Task: estimate the PET-MAD, on structures that it relaxed and DFT didn't result for the (001) Bi₃Ho₃Ni surface [No. 119] (remark: on the second side of (001), nearest to Bi and Ho).
Answer: E_ads(dissociated CH₄, adjacent fragments, MLIP//MLIP) 1.36 eV

Q: What does PET-MAD, on structures that it relaxed and DFT didn't give for the (010) surface of ErPdGa2 [Cmcm] (remark: on (010), nearest to Er and Ga)?
A: The E_ads(dissociated CH₄, adjacent fragments, MLIP//MLIP) is 0.40 eV.